## SiO2 in the amorphous state, reaction Si-O + NH3 → Si-NH2 + H-O of one molecule with one Si-O bond, mean over 3 typical bonds
PBE0-D3(BJ) on r²SCAN+rVV10 geometries results
remark: barely checked against measurements; a learned potential made the glass; probably about 0.2 eV too low, to judge by coupled cluster on molecules; at some sites it includes the molecule's move from another atom, where it may react more easily
activation energy relative to the molecule's lowest-energy state next to the bond: 2.17 eV

## Cl-terminated Si(100)-(2×1), one Cl per dimer atom, etch step Cl2(g) → Cl (near the surface, with no covalent bond to it) + Cl (on a further Si), with none of the surface's bonds parted (the first reaction of Cl2 near the Si-Ge back bond of (*Ge)SiCl3; once the site has reacted with 2 Cl2; Ge in place of two of the site's Si neighbours), 1.18 nm² cell
HSE06-D3(BJ)//r²SCAN+rVV10 results
remark: r2SCAN+rVV10 missed its lab check on barriers; a higher saddle may lie on the way; another bond may react more easily; includes the strain of a crowded layer
energy barrier from the adsorbed state: 1.55 eV
energy of the transition state relative to the isolated reactants: 1.33 eV
largest cumulative energy rise between any state and a later one on the reaction pathway: 1.55 eV

## Si3N4 in the amorphous state, reaction Si-N + NH3 → Si-NH2 + H-N of one molecule with one Si-N bond, mean over 3 typical bonds
PBE0-D3(BJ) on r²SCAN+rVV10 geometries results
remark: barely checked against measurements; a learned potential made the glass; probably about 0.2 eV too low, to judge by coupled cluster on molecules; many such bonds gave no path; at some sites the attacked bond doesn't fully break; at some sites a higher saddle may lie on the way; at some sites it includes the molecule's move from another atom, where it may react more easily; at some sites the molecule is no longer intact at the start
activation energy relative to the molecule's lowest-energy state next to the bond: 1.10 eV

## (001)-oriented silicon with a chemisorbed hydrogen adlayer (2×1 reconstruction), reaction SiH3CH3(g) + H* → SiH2CH3* + H2(g) (exchange with a surface group; the two bonds swap partners) at a surface Ge atom next to Ge, 2.36 nm² cell
HSE06-D3(BJ)//r²SCAN+rVV10 results
remark: not checked against measurements
reaction barrier with respect to the adsorbed initial state: 2.02 eV
ΔE‡ relative to separated reactants: 1.67 eV
E_a,rev (from adsorbed products): 2.13 eV
overall energy barrier including desorption (largest rise from any state to a subsequent one): 2.02 eV